Computed values

Crystal & Symmetry & System & Theory & Remark & Result \\
\hline
trigonal Ga$_2$AlSb$_3$ & P3m1, No. 156 & P3m1-ordered, unlike-pair fraction 17% & PBE+D4 & - & heat of formation -0.09 eV/atom \\
trigonal InGaN$_2$ & P3m1, No. 156 & +2.4% strain along [0001], no Poisson relaxation & AM05 & - & E$_{strain}$ 7.051 meV per atom; σ (uniaxial, tension positive) 7.015 GPa \\
xenotime-type ScPO$_4$ & - & (001) in-plane biaxial strain of +1%, no out-of-plane cell relaxation & PBEsol & - & computed minimum direct band gap 4.823 eV \\
orthorhombic TaIr$_2$WO$_8$ & Cmm2, No. 35 & same cell size and shape as TaNb$_2$WO$_8$ & r2SCAN & - & computed E$_g$ 0.00 eV \\
orthorhombic CaCdZn & Ima2, No. 46 & ε$_{biax}$ = -3% in the (001) plane & PET-OMAD-S (machine-learned potential) & - & E$_{strain}$ 12.87 meV per atom; mean biaxial stress (tension positive) -3.126 GPa \\
hexagonal Li$_2$ZrMoO$_4$ & P$\bar{6}$m2, No. 187 & ε$_{biax}$ = +1.5% in the (0001) plane & PBE & - & electronic density of states near the Fermi level (within about 0.2 eV) 0.586 states/eV per atom \\
rhombohedral BiFeS$_3$ & R3m, No. 160 & - & revPBE & doubtful & net spin moment 0.57 μB per atom \\
WMoS2Se2 & - & sheet & Stillinger-Weber (force field) & without LO-TO splitting & ω$_{max}$(Γ) 466 cm-1 \\